β-Si3N4 in P63/m, +2% biaxial strain in the (0001) plane / PBEsol (remark: doubtful) / electron effective mass 0.82 m₀ [experimental value: Si3N4 (amorphous): electron mass 0.5 m_e (film, approximate value)]
Ca2AlBiO6 in Fm-3m, at 6 GPa / PBEsol / electron effective mass 0.25 m₀
SnTi₃N₄Cl₄ in No. 35 / LDA (remark: doubtful) / electron effective mass 0.62 m₀
Ba₂InTaO₆ (barium indium tantalate) in No. 123, -0.5% biaxial strain parallel to (110) / PBEsol (remark: doubtful) / electron effective mass 0.44 m₀
Zr₂GeSiO₈ in No. 82 / PBEsol / electron effective mass 1.53 m₀
WMoS4 in Pmma, on the lattice of WMoSe4 / optB88-vdW / electron effective mass 0.53 m₀
CsPbBr₂Cl in No. 123, +1.6% biaxial strain parallel to (100) / PBEsol / electron effective mass 0.21 m₀
TiFeTe in F-43m / PBEsol / electron effective mass 0.66 m₀
YIn₂AlO₆ in No. 146, uniaxial [0001] strain of +0.8% / r2SCAN / electron effective mass 0.33 m₀
MgGeO₃ (magnesium metagermanate) in No. 12, -3% biaxial strain parallel to (001) / PBEsol / electron effective mass 0.33 m₀
YZnGaO₄ in No. 160, -1.6% biaxial strain parallel to (101̄0) / PBE / electron effective mass 0.35 m₀
cubic strontium zirconate / SCAN / electron effective mass 0.53 m₀
Sn₂SiGeO₈ in No. 71, +1% biaxial strain parallel to (001) / PBEsol / electron effective mass 0.18 m₀
Zr₃TiO₈ in No. 121, -1% biaxial strain parallel to (110) / PBEsol (remark: doubtful) / electron effective mass 2.65 m₀
baddeleyite-type TiO2 in P21/c / PBEsol / electron effective mass 1.83 m₀ [experimental value: TiO2 (anatase, I41/amd): electron mass 1 m_e (smallest effective mass, slightly oxygen-deficient)]
Y₂ScInN₄ in No. 119 / PW91 / electron effective mass 0.33 m₀